Computed values

vdW-DF-cx run on titanium tantalum niobium telluride (Ti2TaNbTe2) [No. 99] (remark: doubtful: it includes the strain energy of another functional's geometry) finished: energy of mixing from TiNbTe and TiTaTe in the P4/nmm structure = 0.500 meV/atom